DFT results

LuSe₅ (Cmcm, No. 63) | HSE06+D3(BJ) (remark: doubtful: it includes the strain energy of another functional's geometry) | E_form: -0.7 eV atom⁻¹
Pb₂HgS₂Te (Cm, No. 8) | PBEsol | bulk modulus B: 33 GPa
PbCdSe₂ (Pmc2₁, No. 26) | PBEsol | softest optical mode frequency at q = 0 (negative if unstable): 10.85 cm⁻¹ | photon energy at which the absorption coefficient reaches 10 μm⁻¹: 2.038 eV | R at 589 nm: 37.70 % | index of refraction at 589 nm: 4.075 | k at 589 nm: 0.639 | index of refraction at 193 nm: 1.402
AgAl₄ (R-3m, No. 166), -3.6% uniaxial strain along [1-100], other dimensions held | LDA | DOS within ~0.2 eV of EF: 0.300 states/eV per atom
Ca2Pd3Ga (R-3m) | SevenNet-l3i5 (machine-learned potential) (remark: without LO-TO splitting) | highest phonon wavenumber at q = 0 (without LO–TO splitting): 225 cm⁻¹
V₇Sn (I4/mmm, No. 139) | MS1 | DOS within ~0.2 eV of EF: 1.220 states/eV per atom
Tl₂CrFCl₃ (Immm, No. 71) | vdW-DF2 | net magnetic moment μ: 0.6 μB/atom
ordered In₀.₅Al₀.₅As (P3m1, No. 156), -3% biaxial strain in the (11-20) plane | GW (G0W0 from r2SCAN) | calculated electronic band gap: 1.5 eV
Rb₂CaMgSb₂ (P-4m2, No. 115) | PET-MAD-S 1.6 (machine-learned potential) | V/N: 37 A^3/atom
YRh2InGe (P4/nmm) | SevenNet-0 (machine-learned potential) | V/N: 19 A^3/atom
Au₃Cu₂ (P-3m1, No. 164) | r2SCAN | DOS within ~0.2 eV of EF: 0.308 states/eV per atom
La₄AsPTe₂ (Pmm2, No. 25) | r2SCAN | V/N: 32 A^3/atom
ordered Mg₀.₈Zn₀.₂Se₀.₂Te₀.₈ (Cm, No. 8), +2.25% biaxial strain in the (001) plane, other dimensions held | PBEsol (remark: doubtful) | directionally averaged hole effective mass (harmonic mean): 0.375 m₀
Au₅In (P-62m, No. 189) | HSE06 (remark: doubtful: it includes the strain energy of another functional's geometry) | E_form: -0.1 eV atom⁻¹
Mo2CrMn3 (R-3m) | r2SCAN | softest optical mode frequency at q = 0 (negative if unstable): 136.1 cm⁻¹
C₄H₁₂Br₄FeAs (F-43m, No. 216), at 2 GPa | HSE06+D3 | calculated electronic band gap: 2.9 eV